Simulation summary

| compound | symmetry | system | method | result |
|---|---|---|---|---|
| Mg2ScNbO6 | R3 | at 300 K | DFT-r2SCAN | frequency below which heat is carried in 100 nm grains (50%) 109 cm-1; frequency below which heat is carried in 100 nm grains (90%) 263 cm-1 |
| MgAlBO4 | Pnma | at 300 K | DFT-r2SCAN | cubic forces at classical thermal displacements percent of harmonic 11; four phonon percent of heat carrying phonons scattering 3; tunnelling percent of conductivity 3 |
| SnSr₂ | #62 | CB electrons | HSE06+SOC | highest power factor over relaxation time (300 K) 8.3 ×10¹⁰ W/(m K² s); highest power factor over relaxation time (600 K) 25 ×10¹⁰ W/(m K² s); highest power factor over relaxation time (900 K) 44 ×10¹⁰ W/(m K² s) |
| Ca3P2 | C2/m | - | r²SCAN+rVV10 | mean phonon frequency (Ca) 175 cm-1; mean phonon frequency (P) 219 cm-1 |